Calculated properties

- cubic Y<sub>12</sub>Cu<sub>6</sub>In [Im-3]: DFT-r2SCAN nearest neighbours (Cu–Cu) 2.42 Å, nearest neighbours (Y–Cu) 2.73 Å, nearest neighbours (Y–In) 3.49 Å
- Cs₂NaPuBr₆ [Fm-3m]: r²SCAN+U nearest neighbours (Pu–Br) 2.86 Å, nearest neighbours (Na–Br) 2.88 Å, nearest neighbours (Cs–Br) 4.06 Å
- monoclinic Li<sub>3</sub>CrPu<sub>2</sub>S<sub>6</sub> [C2/m]: DFT-r2SCAN nearest neighbours (Cr–S) 2.48 Å, nearest neighbours (Li–S) 2.52 Å, nearest neighbours (Pu–S) 2.77 Å
- tetragonal CdNpMoO<sub>6</sub> [P4<sub>2</sub>nm]: r²SCAN+U nearest neighbours (Mo–O) 1.99 Å, nearest neighbours (Np–O) 2.05 Å, nearest neighbours (Cd–O) 2.21 Å
- tetragonal YRhPt<sub>2</sub> [P4/mmm]: DFT-r2SCAN nearest neighbours (Pt–Pt) 2.85 Å, nearest neighbours (Y–Rh) 2.85 Å
- rhombohedral Ra<sub>2</sub>AcRuO<sub>6</sub> [R-3]: DFT-r2SCAN nearest neighbours (Ru–O) 1.97 Å, nearest neighbours (Ac–O) 2.43 Å, nearest neighbours (Ra–O) 2.94 Å
- tetragonal Sc<sub>2</sub>PtZn [P4/mmm]: DFT-r2SCAN nearest neighbours (Sc–Pt) 2.84 Å, nearest neighbours (Sc–Zn) 2.89 Å
- monoclinic HfZrNiP [P2<sub>1</sub>/m]: DFT-r2SCAN nearest neighbours (Ni–P) 2.30 Å, nearest neighbours (Hf–Ni) 2.64 Å, nearest neighbours (Zr–P) 2.70 Å
- La4Ru2Pd [Fdd2]: DFT-r2SCAN nearest neighbours (La–Ru) 2.50 Å, nearest neighbours (La–Pd) 2.97 Å
- Cs4As2S5 [Cm]: r²SCAN+rVV10 nearest neighbours (As–S) 2.21 Å, nearest neighbours (Cs–S) 3.35 Å
- trigonal Ac<sub>6</sub>CdSi<sub>2</sub>S<sub>14</sub> [P3]: r²SCAN+rVV10 nearest neighbours (Si–S) 2.10 Å, nearest neighbours (Cd–S) 2.73 Å, nearest neighbours (Ac–S) 2.97 Å
- triclinic Mg<sub>3</sub>In<sub>2</sub>Sn<sub>6</sub> [P-1]: DFT-r2SCAN nearest neighbours (Mg–Sn) 3.04 Å, nearest neighbours (Sn–Sn) 3.13 Å, nearest neighbours (In–Sn) 3.24 Å
- monoclinic Sr<sub>3</sub>Rh<sub>2</sub>PaO<sub>9</sub> [C2/m]: DFT-r2SCAN nearest neighbours (Rh–O) 1.97 Å, nearest neighbours (Pa–O) 2.13 Å, nearest neighbours (Sr–O) 2.56 Å
- orthorhombic Al<sub>2</sub>AmCmO<sub>6</sub> [Imm2]: DFT-r2SCAN nearest neighbours (Al–O) 1.89 Å, nearest neighbours (Cm–O) 2.36 Å, nearest neighbours (Am–O) 2.37 Å
- monoclinic Sr<sub>3</sub>Sn<sub>2</sub>As<sub>4</sub> [C2/c]: r²SCAN+rVV10 nearest neighbours (Sn–As) 2.56 Å, nearest neighbours (Sr–As) 3.09 Å
- orthorhombic Hf<sub>2</sub>PdSi<sub>2</sub> [Immm]: DFT-r2SCAN nearest neighbours (Si–Si) 2.35 Å, nearest neighbours (Pd–Si) 2.42 Å, nearest neighbours (Hf–Si) 2.77 Å
- rhombohedral Ca<sub>3</sub>GaN<sub>3</sub> [R3m]: DFT-r2SCAN nearest neighbours (Ga–N) 1.89 Å, nearest neighbours (Ca–N) 2.31 Å
- tetragonal Ca<sub>2</sub>Rh<sub>4</sub>GeSb<sub>3</sub> [P-4m2]: DFT-r2SCAN nearest neighbours (Rh–Ge) 2.55 Å, nearest neighbours (Rh–Sb) 2.55 Å, nearest neighbours (Ca–Rh) 3.32 Å
- monoclinic C<sub>13</sub>H<sub>14</sub>N<sub>2</sub>O<sub>4</sub> [P2<sub>1</sub>]: r²SCAN+rVV10 nearest neighbours (H–O) 0.99 Å, nearest neighbours (H–N) 1.02 Å, nearest neighbours (C–H) 1.08 Å, nearest neighbours (C–O) 1.23 Å, nearest neighbours (C–N) 1.35 Å, nearest neighbours (C–C) 1.38 Å
- Ba4PtTi3O12 [P3m1]: DFT-r2SCAN nearest neighbours (Ti–O) 1.91 Å, nearest neighbours (Pt–O) 1.99 Å, nearest neighbours (Ba–O) 2.73 Å
- tetragonal Y<sub>5</sub>GaAl<sub>2</sub> [I4/mcm]: DFT-r2SCAN nearest neighbours (Al–Al) 2.65 Å, nearest neighbours (Y–Al) 3.09 Å, nearest neighbours (Y–Ga) 3.22 Å
- rhombohedral Rb<sub>4</sub>Ce<sub>3</sub>CrS<sub>8</sub> [R-3m]: r²SCAN+rVV10 nearest neighbours (Cr–S) 2.61 Å, nearest neighbours (Ce–S) 2.82 Å, nearest neighbours (Rb–S) 3.27 Å
- monoclinic Cs<sub>2</sub>SiTeSe<sub>2</sub> [C2/m]: r²SCAN+rVV10 nearest neighbours (Si–Se) 2.22 Å, nearest neighbours (Si–Te) 2.46 Å, nearest neighbours (Cs–Se) 3.54 Å
- In2Sn2Se5 [C2/m]: r²SCAN+rVV10 nearest neighbours (In–Se) 2.51 Å, nearest neighbours (Sn–Se) 2.79 Å